r2SCAN predicts that the (0 0 1) surface plane of Zr2O (P42/mnm, No. 136) (9.8 Å thick layer) has a density of states within about 0.2 eV of the Fermi level of 0.706 states/eV per atom.

PBEsol predicts that the (1 1 0) surface plane of MnCo5 (P4/mmm, No. 123) (6.9 Å thick layer) (remark: doubtful) has a density of states within about 0.2 eV of the Fermi level of 1.415 states/eV per atom.

r2SCAN gives a (001)-oriented film of Ti3SiC (slab thickness of about 12 Å, surface indexed in the ordered cell) a density of states within about 0.2 eV of the Fermi level of 0.773 states/eV per atom.

r2SCAN gives RhNiCu4 (P4/mmm, No. 123) a density of states within about 0.2 eV of the Fermi level of 0.791 states/eV per atom, a shear modulus (Hill average) of 61.37 GPa, a Young's modulus (Hill average) of 166.1 GPa, an elastic constant C11 of 265.4 GPa, an elastic constant C12 of 137.2 GPa and an elastic constant C13 of 171.8 GPa.

HSE06+D3(BJ) gives ZrVSnSe6 (Cm, No. 8) a density of states within about 0.2 eV of the Fermi level of 0.318 states/eV per atom, a spin polarisation near the Fermi level of 50.13 % and a largest spin moment on one atom of 1.737 μB.

r2SCAN gives the (1 1 0) surface plane of Hf2Au3 (P4/nmm, No. 129) (9.9 Å thick layer) a density of states within about 0.2 eV of the Fermi level of 0.439 states/eV per atom.

optB88-vdW predicts that the (11-20) surface plane of TiNb3C2As2 (P3m1, No. 156) (8.2 Å thick layer) has a density of states within about 0.2 eV of the Fermi level of 0.572 states/eV per atom.

HSE06 predicts that the (10-10) surface plane of Sc3Rh2PdGa3 (P-62m, No. 189) (18.6 Å thick layer) (remark: doubtful) has a density of states within about 0.2 eV of the Fermi level of 0.546 states/eV per atom.

HSE06 predicts that the (0 0 1) surface plane of Hf2TaGe6 (C222, No. 21) (20.7 Å thick layer) has a density of states within about 0.2 eV of the Fermi level of 0.304 states/eV per atom.

BLYP gives the (1 0 1) surface plane of Hf4SiP (P4/mcc, No. 124) (10.1 Å thick layer) a density of states within about 0.2 eV of the Fermi level of 0.613 states/eV per atom.

MS-B86bl gives the (0 0 1) surface plane of Ag2ZnF5 (Cmcm, No. 63) (15.9 Å thick layer) a density of states within about 0.2 eV of the Fermi level of 0.562 states/eV per atom.

HSE06 gives the (0 0 1) surface plane of CaIr4Si2 (P42/mnm, No. 136) (9.6 Å thick layer) a density of states within about 0.2 eV of the Fermi level of 0.482 states/eV per atom.

r²SCAN+rVV10 gives the (10-10) surface of NiPtBi2 (P-3m1) (11.1 Å film) a density of states within about 0.2 eV of the Fermi level of 0.531 states/eV per atom.

vdW-DF3-opt1 gives Ti2Co2Cu (P4/mbm, No. 127) a density of states within about 0.2 eV of the Fermi level of 0.842 states/eV per atom.

r²SCAN+SOC gives the (1 0 0) surface plane of MgLaPd2Zn (I-4m2, No. 119) (4.0 Å thick layer) (remark: doubtful) a density of states within about 0.2 eV of the Fermi level of 0.497 states/eV per atom.

optB86b-vdW gives the (1 1 0) surface plane of Ir2Co2NiAl5 (P2/m, No. 10) (10.6 Å thick layer) a density of states within about 0.2 eV of the Fermi level of 0.549 states/eV per atom.